Simulation summary

We ran r²SCAN on HSE06 geometries on Fe on Ti's site in rutile TiO2 (P42/mnm) (charge -1, spin 5/2, about D2h symmetry, nucleus: Ti with 6 O at 1.90 to 2.05 Å, 3.51 Å from the atom with the most spin, mean of 4 alike) (remark: not checked against measurements) and found that its quadrupole coupling eQVzz/h of ⁴⁷Ti is -14.2 MHz.
We ran PBEsol on HSE06 geometries on C on N's site next to Ti on Al's site in wurtzite AlN (P63mc) (charge -1, spin 1/2, about Cs symmetry, nucleus: Ti with 1 C at 1.93 Å and 3 N at 2.02 to 2.10 Å, part of the defect and with the most spin) (remark: not checked against measurements; the sign means little, as η is near 1) and found that its quadrupole coupling eQVzz/h of ⁴⁷Ti is -28.2 MHz.
When the Sc_{Hf}-Ti_{Hf} complex in ferroelectric orthorhombic hafnium(IV) oxide (charge 0, spin 1/2, about C1 symmetry, nucleus: Ti with 7 O at 1.98 to 2.28 Å, part of the defect, 2.03 Å from the atom with the most spin) is calculated with DD-PBE0 on HSE06 geometries (remark: not checked against measurements; a lower, rearranged state exists; the electron may be partly the host's own), the quadrupole coupling eQVzz/h of ⁴⁷Ti is 22.7 MHz.